DFT results

HISS gives the (010) surface of Sc2Ge2Se5 (Cm) (8.2 Å film) an EA of 3.35 eV. HSE06 hybrid DFT predicts that a (100)-oriented SrLi2GeS4 surface (I-42m) (slab thickness = 6.5 Å) has an EA of 3.31 eV.